1. silver dithionate (P2_1/c, no. 14): r2SCAN electron effective mass 1.30 m_e
2. KNi(SO4)2 (P-3): r2SCAN+U electron mass (in the ab plane) 7.3 m_e, electron mass (along c) 6.0 m_e
3. Cr2EuCsO8 (P-3m1, no. 164): r2SCAN mean Bader basin volume (Cs) 36.3 Å³, mean Bader basin volume (Eu) 15.8 Å³, mean Bader basin volume (Cr) 7.4 Å³, mean Bader basin volume (O) 19.0 Å³
4. Mg2AgRb3Br9 (P-3m1, no. 164): r2SCAN+rVV10 site moments (Ag) 0.28 μB
5. IrScYO6 (P-31c, no. 163): r2SCAN calculated least direct gap 0.64 eV, calculated band gap with spin-orbit coupling 0.45 eV
6. ZnPtNi (Cm, no. 8): r2SCAN elastic constant (C46) -0.6 GPa
7. Pt4NiV5 (P4/mmm, no. 123): r2SCAN electrons per atom (filled shells, V 3d) 3.9, band centre from the Fermi level (filled shells, V 3d) -1.87 eV, electrons per atom (filled shells, Ni 3d) 8.8, band centre from the Fermi level (filled shells, Ni 3d) -2.49 eV, electrons per atom (filled shells, Pt 5d) 8.8, band centre from the Fermi level (filled shells, Pt 5d) -4.37 eV
8. VHfCAs (P6_3mc, no. 186): r2SCAN states at Fermi level with spin-orbit coupling 0.18 per eV per atom
9. Pt3Co2Ti4 (P-3m1, no. 164): r2SCAN plasma frequency 2.04 eV, rms Fermi velocity 2.19 ×10⁵ m/s, resistivity times mean free path 27.9 ×10⁻¹⁶ Ω m², lowest plasma frequency 1.80 eV, highest plasma frequency 2.45 eV, resistivity times mean free path along best axis 19.1 ×10⁻¹⁶ Ω m²
10. InMg4 (I4/m, no. 87): r2SCAN permittivity at 633 nm (ε1) -34, permittivity at 633 nm (ε2) 14
11. Ti3MgLa2Ca2O12 (P1, no. 1): r2SCAN electron mass (at 16° from b) 0.64 m_e, electron mass (at 16° from the normal to the bc plane) 0.84 m_e
12. Ca8PtZn2 (Cm): r2SCAN states at the Fermi level per eV per atom of its element (Ca 3d) 0.60, states at the Fermi level per eV per atom of its element (Pt 5d) 0.091, states at the Fermi level per eV per atom of its element (Zn 3d) 0.005
13. In2Ag3SbSe6 (P-3m1, no. 164): r2SCAN band centre from the Fermi level (filled shells, Sb 5s) -8.63 eV, electrons per atom (filled shells, Sb 5p) 2.5, electrons per atom (filled shells, Se 4p) 4.6, band centre from the Fermi level (filled shells, Se 4p) -3.01 eV
14. CuNi8La3 (R3m, no. 160): r2SCAN density 8.71 g/cm³
15. GaMnLaO5 (Pbam, no. 55): r2SCAN+U elastic constant (C44) 59.9 GPa, elastic constant (C55) 75.2 GPa, elastic constant (C66) 82.3 GPa
16. Sn2Tl2S3 (C2/c, no. 15): r2SCAN+rVV10 elastic constant (C11) 37.6 GPa, elastic constant (C12) 13.1 GPa, elastic constant (C13) 19.8 GPa, elastic constant (C22) 38.2 GPa, elastic constant (C23) 14.4 GPa, elastic constant (C33) 50.0 GPa
17. PuInSrBr6 (P-31c, no. 163): r2SCAN+rVV10 energy above hull 57 meV/atom, cohesive energy 3.69 eV/atom, density 4.53 g/cm³, formation energy with spin-orbit coupling -1.761 eV/atom
18. ZnY6Se2S3 (C2/m, no. 12): HSE06 calculated band gap 0.00 eV
19. Sm4Ge3S12 (R3c, no. 161): r2SCAN shifted to the HSE06 gap refractive index at long wavelengths 2.55, electronic permittivity 6.52, refractive index at 589 nm 2.71, birefringence at long wavelengths 0.011, birefringence at 589 nm 0.011, Abbe number 13
20. Ti5Hf5Si6 (Amm2, no. 38): r2SCAN volume 16.7 Å³/atom
21. BiAuMg (F-43m, no. 216): r2SCAN+rVV10 (remark: metallic, and in good metals electrons carry most of the heat) bulk over shear modulus 3.22, longitudinal sound speed 3.24 km/s, transverse sound speed 1.52 km/s, mean sound speed 1.71 km/s, Debye temperature 176 K, minimum lattice thermal conductivity 0.42 W/(m K)
22. In2ZnTe2S2 (C2, no. 5): r2SCAN+rVV10 electron density of states mass 0.19 m_e, effective density of conduction states at 300 K 2.1e+18 per cm³, distance to the next conduction band 1.05 eV, hole mass 0.36 m_e, hole density of states mass 1.2 m_e, effective density of valence states at 300 K 3.2e+19 per cm³
23. Cr5RbS8 (C2/m, no. 12): r2SCAN gap slope with pressure -44.1 meV/GPa, calculated gap slope with log volume 2.71 eV, calculated least direct gap slope with log volume 2.82 eV, log moment slope with log volume 0.37, hydrostatic bulk modulus 61.5 GPa
24. Hf4TaRu5 (P4/mmm): r2SCAN colour CIELAB (L*) 76, colour CIELAB (a*) 1, colour CIELAB (b*) 0.00, colour CIELAB (C*) 1